Simulation summary

At the r2SCAN+rVV10 level, orthorhombic Pbcn HfO$_{2}$ (on a (101) polar-phase template at +2% epitaxial strain, each phase in its own minimum-energy orientation) shows a mean q$_{B}$(Hf) of 2.74 e and a mean q$_{B}$(O) of -1.37 e.